DFT results

compound	space group	method	remark	highest zone-center phonon frequency [cm-1]
In$_4$SnS$_4$	Pa$\bar{3}$	DFT-PBEsol	without LO-TO splitting	313
Ti$_2$Nb$_3$Ru$_5$	P4/mmm	PET-MAD-S 1.6 (machine-learned potential)	without LO-TO splitting	269
InGe$_3$O$_6$H$_3$	R3m	MACE-MPA-0 (machine-learned potential)	doubtful: it relaxed to a cell whose proportions differ from the given one's by over 8%; without LO-TO splitting	3727
CoNiV2As4	P-3m1	SevenNet-l3i5 (machine-learned potential)	without LO-TO splitting	261